| Formula | Symmetry | Case | Method | Remark | Result |
|---|---|---|---|---|---|
| the gas-phase ion-pair formation e⁻ + Mo(EtCp)H2 → MoH2⁺ (rearranged) + EtCp⁻ + e⁻ | - | - | ωB97M-V//ωB97X-D3(BJ) | not checked against measurements | 0 K thermochemical threshold energy 8.83 eV |
| cubic titanium mononitride | No. 225 | copper interstitial (Cu<sub>i</sub>) | optB86b-vdW on r2SCAN geometries | not checked against measurements | dissolution energy of Cu, referenced to bulk Cu 7.64 eV |
| vapor-phase elimination of atomic Br from GaF<sub>2</sub>Br to give GaF<sub>2</sub> | - | - | r2SCAN-D4//ωB97X-D3(BJ) | not checked against measurements | bond dissociation energy at 0 K 3.54 eV |
| Al<sub>2</sub>O<sub>3</sub> with an amorphous structure | - | reaction Al-O + HBr → Al-Br + H-O of one molecule with one Al-O bond, in the product state for one representative 1.79 Å Al–O bond, attacked Al initially coordinated by 4 O, leaving O by 3 Al at 125° and 134° to that bond | r2SCAN+rVV10 | a learned potential made the glass; other bonds change too; the molecule falls apart with no barrier | atoms-in-molecules (AIM) charge on the Al undergoing attack 2.46 e; q<sub>Bader</sub>(leaving O) -1.54 e; q<sub>Bader</sub>(Br of the molecule) -0.79 e; transferred-H Bader charge 0.65 e |
| FE Hf<sub>0.5</sub>Zr<sub>0.5</sub>O<sub>2</sub>(001) (Pca2_1) between (001)-oriented rhodium plates with no voltage across them | - | d = 8 cation planes, ordered cation sublattice, fcc Rh strained to be commensurate with the film, one domain, abrupt junctions, P referred to cubic fluorite and pointing toward higher plane numbers | r2SCAN+rVV10 | not checked against measurements; the electrode is strained by up to 6.2%; an electrode reconstructed | N(E<sub>F</sub>) in cation plane 7 0.0062 per eV per cation; N(E<sub>F</sub>) in cation plane 8 0.097 per eV per cation |
| amorphous InGaZnO<sub>4</sub> surface with an OH density of 6.9 nm⁻² | - | reaction O-H* + In(acac)3 → O-In(acac)2* + Hacac (first ligand exchange), surface supercell of 1.16 nm² | rev-vdW-DF2//r2SCAN+rVV10 | not checked against measurements; one patch of a glass that a learned potential made | adsorption energy before reaction (negative if bound) -1.59 eV; energy change on going from the separated reactants to the separated products -0.96 eV; E(adsorbed products) − E(separated reactants), before desorption -1.01 eV; desorption energy of the gaseous product 0.04 eV |
| amorphous 2:1:3 indium-gallium-zinc oxide | - | In atom (with a share of the trapped electrons; neighbours O at 2.17, 2.20, 2.38 and 2.52 Å; nearest metal Zn at 2.80 Å; 1.74 Å from the defect) at an O vacancy (charge 0; the missing O was bonded to 1 In, 1 Ga and 2 Zn; nearest metals Zn at 1.7 Å, In at 1.7 Å, Ga at 2.0 Å, Zn at 2.4 Å and Zn at 3.5 Å) | DFT (r2SCAN) | not checked against measurements; a learned potential made the glass; it may ionize in a larger cell; includes a lasting rearrangement of the glass; with the core hole its sign may differ | initial-state In 1s core-level binding energy shift relative to the In average in the defect-free film 0.30 eV; initial-state In 1s core-level shift (CLS) from the same atom's binding energy in the pristine structure 0.03 eV |
| hexagonal ruthenium metal | No. 194 | Mo substituting for Ru at the (10-12) coherent twin boundary | RPBE on r2SCAN geometries | not checked against measurements | segregation energy at the smaller site in the fault plane (negative = bound) 0.009 eV; ΔE<sub>seg</sub> (most favorable site near the fault, negative = segregation favored) -0.231 eV |
| amorphous In-Zn oxide (In:Zn = 1:2) | - | O atom (bonded to 1 In and 3 Zn; 2.73 Å from the defect) at interstitial H (charge -1; as H on metal; nearest metals Zn at 1.6 Å, In at 2.3 Å, In at 2.5 Å, Zn at 2.8 Å and In at 3.1 Å) | DFT (r2SCAN) | not checked against measurements; a learned potential made the glass; the structure isn't a minimum in HSE06; usually not the lowest form at this charge; includes a lasting rearrangement of the glass; without the cell's charged background, about 0.2 eV higher per unit of positive charge; with the core hole its sign may differ | initial-state O 1s core-level binding energy shift relative to the O average in the defect-free film 0.36 eV; initial-state O 1s core-level shift (CLS) from the same atom's binding energy in the pristine structure 0.23 eV |
| α-gallium(III) nitride | - | hydrogen substitutional on nitrogen (H<sub>N</sub>), uncharged, H shifted off its lattice site, akin to an interstitial next to a vacancy, 1E20 defects per cm³ | HSE06 (partly with r2SCAN force constants) + T-matrix and Boltzmann transport | the same calculation in r2SCAN missed its lab check; from a small supercell, whose images affect the defect strongly | average mass-only phonon-defect scattering rate at 1 THz 0.0014 ns⁻¹; average mass-only phonon-defect scattering rate at 1.5 THz 0.0070 ns⁻¹; average mass-only phonon-defect scattering rate at 2 THz 0.021 ns⁻¹; average mass-only phonon-defect scattering rate at 3 THz 0.098 ns⁻¹; average mass-only phonon-defect scattering rate at 4 THz 0.32 ns⁻¹; average mass-only phonon-defect scattering rate at 6 THz 0.66 ns⁻¹ |
| gas-phase dissociative electron attachment e⁻ + Ir(allyl)(CO)2 → Ir(allyl)(CO)⁻ + CO | - | - | ωB97M-V//ωB97X-D3(BJ) | not checked against measurements | 0 K thermochemical threshold energy 1.29 eV |
| amorphous 1:3:2 indium-gallium-zinc oxide | - | Zn atom (bonded to 4 O; to 5 O without the defect; 2.56 Å from the defect) at an O vacancy holding one H (charge +1; as H on metal; the missing O was bonded to 2 In, 1 Ga and 1 Zn; nearest metals In at 2.1 Å, In at 2.2 Å, Ga at 2.2 Å, Zn at 2.6 Å and Zn at 3.6 Å) | DFT (r2SCAN) | not checked against measurements; a learned potential made the glass; without the cell's charged background, about 0.2 eV higher per unit of positive charge; with the core hole its sign may differ | initial-state Zn 1s core-level binding energy shift relative to the Zn average in the defect-free film 0.23 eV; initial-state Zn 1s core-level shift (CLS) from the same atom's binding energy in the pristine structure 0.29 eV |
| InGaZnO<sub>4</sub> (space group R3m) doped with 3.1×10²¹ cm⁻³ Nb on 25% of the Ga sites | - | non-SOC calculation, crystal with distinct Ga and Zn layers, ordered array of charge-neutral dopants, local symmetry C<sub>s</sub>, undoped lattice constants from r2SCAN | LAK on r2SCAN geometries | the same calculation in HSE06 missed its lab check; another form is close in energy, and other methods may prefer it; dopant states pin the Fermi level, so the carrier count is an estimate | calculated change in the gap between the host-like VBM and CBM on doping 0.226 eV |
| 5-atom tantalum cluster on the (111) surface of aluminum | - | - | r2SCAN+rVV10 | this method missed its lab check; reactions weren't searched for, so a lower one may exist | energy of the surface-bond-breaking configuration relative to the lowest-energy intact configuration -3.01 eV |
| gas-phase protolysis Rh(EtCp)(CO)2 + HI → RhI(CO)2 + EtCpH | - | EtCpH: 1-ethylcyclopentadiene | transition-state theory with Eckart tunneling on r2SCAN-D4//ωB97X-D3(BJ) | the same calculation in ωB97M-V missed its lab check on rates | log₁₀[k<sub>∞</sub>(100 °C)/(cm³ molec⁻¹ s⁻¹)] -21.6; log₁₀[k<sub>∞</sub>(200 °C)/(cm³ molec⁻¹ s⁻¹)] -19.9; log₁₀[k<sub>∞</sub>(300 °C)/(cm³ molec⁻¹ s⁻¹)] -18.9; log₁₀[k<sub>∞</sub>(400 °C)/(cm³ molec⁻¹ s⁻¹)] -18.1 |
| hydroxylated monoclinic ZrO<sub>2</sub>(-111) with 4.5 bridging OH nm⁻² | - | reaction O-H* + SiMe3(NMe2) → O-SiMe3* + HNMe2 (SiMe3(NMe2) = (dimethylamino)trimethylsilane), supercell area of 1.33 nm² | r2SCAN+rVV10 | - | interatomic distance across the newly formed Si–O bond in the relaxed product 1.65 Å |
| amorphous In-Ga-O with In:Ga = 1:1 | - | O atom (of those within 4 Å) whose 1s level changes most at interstitial H (charge -1) | LAK on r2SCAN geometries | such values missed their lab check; a learned potential made the glass; some sites include a lasting rearrangement of the glass; most sites probably have a lower form | mean magnitude of the ¹⁷O quadrupolar coupling constant C_Q over 16 sites 3.69 MHz; minimum magnitude of the ¹⁷O quadrupolar coupling constant C_Q over 16 sites 1.56 MHz; largest absolute ¹⁷O NQCC (C_Q) of 16 oxygen sites 5.51 MHz; SD (1σ) of abs(C_Q) for ¹⁷O over 16 sites 1.19 MHz; average magnitude of C_Q = e²qQ/h for ¹⁷O over the 5 sites with a bonding environment of 2 In and 1 Ga 3.93 MHz; average magnitude of C_Q = e²qQ/h for ¹⁷O over the 6 sites with a bonding environment of 1 In and 2 Ga 4.57 MHz |
| amorphous 1:1:2 indium-gallium-zinc oxide | - | Zn atom (bonded to 4 O; 2.80 Å from the defect) at an O vacancy holding two H (charge +2; as one H on metal and a hydroxyl; the missing O was bonded to 1 In, 1 Ga and 2 Zn; nearest metals In at 2.0 Å, Zn at 2.2 Å, Zn at 2.4 Å, Ga at 2.6 Å and Zn at 3.5 Å) | DFT (r2SCAN) | such values missed their lab check; a learned potential made the glass; includes a lasting rearrangement of the glass | C_Q(⁶⁷Zn) 10.0 MHz; asymmetry parameter η of the electric field gradient tensor 0.40 |
| Mo(CO)3(ads) on Mo(111) | - | - | RPBE//rev-vdW-DF2 | the same calculation in rev-vdW-DF2 missed its lab check | ΔE<sub>form</sub> (ref. Mo(s), CH<sub>4</sub>(g), H<sub>2</sub>O(g), H<sub>2</sub>(g)) 3.57 eV |
| clean TiO<sub>2</sub>(110) (rutile) | - | ligand transfer O* + SOCl2 → O-SOCl* + Cl*, which hands Cl to a top Ti atom (originally bonded to 5 O), cell area 1.15 nm² | HSE06-D3(BJ)//r2SCAN+rVV10 | not checked against measurements; sensitive to the slab's thickness | activation barrier relative to the adsorbed state 0.34 eV; E<sub>TS</sub> relative to the separated reactants -0.76 eV; energy barrier for the back reaction 1.52 eV; E<sub>a</sub>,overall (largest rise from any state to a later one) 0.34 eV |
| H–Cu pair (neutral atoms, isolated) | - | lowest electronic state found, relative to the separated-atom limit | scalar-relativistic CCSD(T) | not checked against measurements | interatomic potential at 0.05 Å 5742.2 eV; interatomic potential at 0.07 Å 3616.2 eV; interatomic potential at 0.1 Å 2130.0 eV; interatomic potential at 0.125 Å 1496.1 eV; interatomic potential at 0.15 Å 1101.7 eV; interatomic potential at 0.2 Å 644.6 eV |
| low quartz (silicon dioxide) | - | copper substitutional on silicon (Cu<sub>Si</sub>) | DFT (r2SCAN) | - | nearest-neighbour Cu–O distance, charge state +1 1.80 Å; off-center displacement of Cu (charge state +1) 0.04 Å; nearest-neighbour Cu–O distance, charge state -1 1.82 Å; off-center displacement of Cu (charge state -1) 0.21 Å; nearest-neighbour Cu–O distance, charge state -2 1.86 Å; off-center displacement of Cu (charge state -2) 0.30 Å |
| Zn–In pair (neutral atoms, isolated) | - | lowest electronic state found, head-on collision, vs. center-of-mass energy | scalar-relativistic r2SCAN | not checked against measurements | r<sub>min</sub> at 1 eV 2.100 Å; r<sub>min</sub> at 3 eV 1.907 Å; r<sub>min</sub> at 10 eV 1.641 Å; r<sub>min</sub> at 30 eV 1.381 Å; r<sub>min</sub> at 100 eV 1.111 Å; r<sub>min</sub> at 300 eV 0.873 Å |
| rutile SnO2 | P42/mnm | Si on Sn's site, in its lowest form at each charge | DD-r2SCAN | not checked against measurements | lowest principal value of the force dipole tensor at defect charge q = 0 (positive when it dilates the crystal) -25.5 eV; intermediate eigenvalue of the elastic dipole tensor in charge state 0 (positive for lattice expansion) -18.8 eV; elastic dipole tensor, max. principal value (q = 0, > 0 for expansion) -17.0 eV |